Simulation summary

Task: estimate the r²SCAN+rVV10 result for the reaction [C5H7O2]* + Ru(tmm)(CO)3 → [C5H7O2]Ru(tmm)(CO)2* + CO (Ru(tmm)(CO)3 = tricarbonyl(trimethylenemethane)ruthenium) at a full inhibitor layer of acetylacetone (enol) (bound by Hacac + OH* → C5H7O2* + H2O; 2.5 per nm²) on model ruthenium native oxide, disordered RuO2 on Ru(0001), OH density 3.8 per nm² (simulation cell cross-section 1.57 nm²) (remark: one patch of a glass that a learned potential made).
Answer: Bader charge of the reacting O atom at the transition state -1.23 e, Bader charge of the reacting Ru atom at the transition state 0.89 e and Bader charge of the reacting C atom at the transition state 1.14 e

Q: What does rev-vdW-DF2//r²SCAN+rVV10 give for a full inhibitor layer of benzenethiol (bound by PhSH → C6H5S* + ½ H2) on W (110), bare (1.48 nm² supercell, coverage of 2.0 molecules/nm²) (remark: r2SCAN+rVV10 missed its lab check on layers' densities and losses)?
A: The mean reaction energy per molecule is -4.32 eV.

Task: estimate the transition-state theory on HSE06-D3(BJ)//r²SCAN+rVV10 result for tricarbonyl(2,3-dimethylbutadiene)ruthenium adsorbed on ZnO(0001) (wurtzite, hydroxylated, bridging OH 5.6/nm²) (simulation cell cross-section 1.08 nm²) (remark: not checked against measurements; a lower, reacted state exists; the polar slab has an unscreened field).
Answer: Arrhenius activation energy of molecular desorption (250 °C) 0.76 eV, log10 of the rate constant of molecular desorption in s⁻¹ (150 °C) 8.8, log10 of the rate constant of molecular desorption in s⁻¹ (250 °C) 10.6, log10 of the rate constant of molecular desorption in s⁻¹ (350 °C) 11.8 and log10 of the rate constant of molecular desorption in s⁻¹ (450 °C) 12.6

Task: estimate the r²SCAN+rVV10 result for HfCl4 adsorbed on a full inhibitor layer of (tert-butyl)(dimethylamino)dimethylsilane (bound by SiMe2(tBu)(NMe2) + H* → SiC6H15* + C2H7N; 2.1 per nm²), less one molecule per cell, on amorphous SiO2 with 4.1×10¹⁴ OH/cm² (simulation cell cross-section 1.45 nm²) (remark: not checked against measurements; one patch of a glass that a learned potential made; the slab has a lower form).
Answer: molecular adsorption energy (negative if bound) -1.16 eV

Q: What does RPBE//r²SCAN+rVV10 give for the reaction Co(C5H5)* + H2 → CoH* + CpH on TiN(111), with a full layer of O in the places of the next N, and H on one O in three, carrying the product of O-H* + CoCp2 → O-Co(C5H5)* + CpH (simulation cell cross-section 0.93 nm²) (remark: not checked against measurements; the precursor's own reaction is doubtful; the reference surface isn't in its lowest form)?
A: The desorption energy of the gaseous product is 0.89 eV.

Q: What does transition-state theory on r²SCAN+rVV10 give for the reaction Ru(chd)(CO)2* + H2 → Ru(chd)(CO)(H2)* + CO on amorphous Al2O3 with 7.2 OH per nm², carrying the product of Ru(chd)(CO)3 → Ru(chd)(CO)2* + CO (1.11 nm² cell, gas at 10 Pa) (remark: not checked against measurements; one patch of a glass that a learned potential made; the ligand could probably leave far faster unaided; the slab has a lower form)?
A: The log10 of the prefactor of the reaction from the adsorbed state in s⁻¹ (250 °C) is 13.4 and the log10 of the rate constant of the reaction from the adsorbed state in s⁻¹ (250 °C) is -4.6.

Task: estimate the transition-state theory on optB88-vdW//r²SCAN+rVV10 result for the reaction MoO2Cl2 → MoO2Cl* + Cl* at a full inhibitor layer of aniline (bound by aniline + OH* → C6H6N* + H2O; 3.6 per nm²), less one molecule per cell, on model of the native oxide film on cobalt, wurtzite CoO(0001) with bridging OH at a surface density of 5.7 nm⁻² (cell footprint 1.40 nm², gas pressure set to 10 Pa) (remark: not checked against measurements; from a constrained structure, not a true saddle; its electronic state is in doubt; the constraint may raise the top; this method nearly closes the oxide's gap; with estimated vibrations).
Answer: Arrhenius activation energy of the reaction from the adsorbed state (400 °C) 0.21 eV, log10 of the rate constant of the reaction from the adsorbed state in s⁻¹ (400 °C) 11.6 and log10 of the reaction probability per collision (400 °C) 0.0

Task: estimate the rev-vdW-DF2//r²SCAN+rVV10 result for the reaction Si(OH)(OtBu)3 → C12H27O4Si* + H* (by O-H scission; Si(OH)(OtBu)3 = tris(tert-butoxy)(hydroxy)silane) at a full inhibitor layer of (dimethylamino)trimethylsilane (bound by SiMe3(NMe2) → SiC5H14N* + ½ H2; 1.9 per nm²), less one molecule per cell, on bare Ru(0001) (1.57 nm² cell) (remark: not checked against measurements; an unconfirmed saddle).
Answer: transition-state energy (relative to the separated reactants) -0.53 eV, activation barrier (from the adsorbed state) 0.36 eV and shift of the transition-state energy by the inhibitor (inhibited less uninhibited surface, each at its best site) 0.34 eV

Task: estimate the transition-state theory on rev-vdW-DF2//r²SCAN+rVV10 result for H2O adsorbed on a full inhibitor layer of trimethoxy(phenyl)silane (bound by SiPh(OMe)3 + H* → SiC8H11O2* + CH4O; 2.5 per nm²) on amorphous HfO2 with 6.7×10¹⁴ OH/cm² (cell footprint 1.19 nm², gas pressure set to 10 Pa) (remark: r2SCAN+rVV10 missed its lab check on layers' densities and losses; one patch of a glass that a learned potential made).
Answer: log10 of the equilibrium fractional coverage by the intact molecule, ignoring reactions (250 °C) -7.2

Q: What does transition-state theory on HSE06-D3(BJ)//r²SCAN+rVV10 give for the reaction N-H* + Ir(acac)3 → N-Ir(acac)2* + Hacac (Ir(acac)3 = tris(acetylacetonato)iridium) on amorphous Si3N4 with surface densities of 4.3 NH2 and 4.3 NH per nm² (cell footprint 2.33 nm², gas pressure set to 10 Pa) (remark: not checked against measurements; its edge-sharing tetrahedra may be unusually reactive; one patch of a glass that a learned potential made; the slab has a lower form)?
A: The Arrhenius activation energy of desorption of the gaseous product (250 °C) is 1.20 eV and the log10 of the rate constant of desorption of the gaseous product in s⁻¹ (250 °C) is 8.5.

Task: estimate the rev-vdW-DF2//r²SCAN+rVV10 result for the reaction HfCl4 → HfCl3* + Cl* at a full inhibitor layer of aniline (bound by aniline → C6H6N* + ½ H2; 3.9 per nm²), less one molecule per cell, on clean distorted cubic-phase TaN(100) (simulation cell cross-section 1.54 nm²) (remark: not checked against measurements; its electronic state is in doubt; the ideal slab's distortion is peculiar to this cell).
Answer: transition-state energy (relative to the separated reactants) -1.72 eV, activation barrier (from the adsorbed state) 0.85 eV and reaction energy (from the separated reactants to the adsorbed products) -2.60 eV

Q: What does transition-state theory on optB88-vdW//r²SCAN+rVV10 give for the reaction C6H11O* + H* → C6H12O at a full inhibitor layer of 3-hexyne (bound by hexyne + H* → C6H11*; 2.7 per nm²) on a-WO3 with 4.1 OH/nm² (W native oxide model) (simulation cell cross-section 1.46 nm²) (remark: r2SCAN+rVV10 missed its lab check on layers' densities and losses; one patch of a glass that a learned potential made)?
A: The Arrhenius activation energy of the forward reaction (250 °C) is 1.64 eV, the log10 of the rate constant of the forward reaction in s⁻¹ (250 °C) is -3.2, the log10 of the reverse rate constant in s⁻¹ (250 °C) is 1.5, the Arrhenius activation energy of desorption of the gaseous product (250 °C) is 1.63 eV and the log10 of the rate constant of desorption of the gaseous product in s⁻¹ (250 °C) is 3.6.